Li2PtBr6 (space group P-31m), sheet, 3 layers | HSE06+D3 | ionization energy: 7.8 eV
InTeS (space group P2_1/c, #14), (001)-oriented surface, d_slab = 13.2 Å | PBEsol+D3(BJ) (remark: doubtful: it includes the strain energy of another functional's geometry) | surface energy: 0.6 J/m2
Ta5BGe3 (space group P63/mcm), neutral Ge vacancy, 36-atom cell, from the pure elements | HSE06 (remark: doubtful: it includes the strain energy of another functional's geometry) | defect formation energy: 2.5 eV
ordered Ga1.5Al0.5NAs (space group Pm, #6), neutral nitrogen vacancy (next to 2 Al and 2 Ga), 32-atom supercell, elemental reference states | r2SCAN+D3(BJ)-ATM (remark: doubtful: it includes the strain energy of another functional's geometry) | defect formation energy: 1.2 eV
CoGeO3 (cobalt metagermanate) (space group C2/c, #15), neutral antisite germanium on the cobalt sublattice (site 2 of 2), 40-atom host supercell | r²SCAN | net spin moment of the cell: 21 μB | largest spin moment on one atom: 2.645 μB
AlBiO4 (space group Cmmm, #65), (100)-oriented surface, d_slab = 9.7 Å | PBEsol | surface energy: 1.5 J/m2
Y2Te3 (diyttrium tritelluride) (space group Fddd, #70), (001)-oriented surface, d_slab = 19.3 Å | WC (remark: doubtful: it includes the strain energy of another functional's geometry) | surface energy: 0.4 J/m2
NiCuAl2 (space group Cm, #8) | HSE06 | density of states within about 0.4 eV of the Fermi level: 0.349 states/eV per atom
HfZr2S6 (space group P-31m, #162), 2D sheet, layer count 2 | HSEsol | calculated smallest direct gap: 2.325 eV
LaAuS2 (space group Pmma, #51), (001)-oriented surface, d_slab = 5.8 Å | HISS | ionization energy: 5.1 eV
LaMn6Sn4Ge2 (space group P6/mmm, #191), (10-11)-oriented surface, d_slab = 12.2 Å | PBEsol | surface energy: 1.5 J/m2
AgAlTe2 (space group Pmn21), (100) surface, 8.8 Å film | r²SCAN | electron affinity: 3.9 eV